First-principles data

Compound	Case	Theory	Remark	ΔBE(Al 2p3/2) vs. Al bonded to 3 C in AlMe3(g) [eV]
hydroxyl-terminated alpha-Al2O3(1-102) with 4.1 terminal and 4.1 bridging OH groups per square nanometer	Al atom (in C2H6Al; bonded to 2 C, and to 2 O of the surface) of reacted AlMe3 (split into C2H6Al (on Al and O) and CH3 (on Al)), adsorbed at a surface density of 0.82 × 10¹⁴ per cm²	HSE06 ΔSCF on r²SCAN+rVV10 geometries	not checked against measurements; other products may be lower	-0.26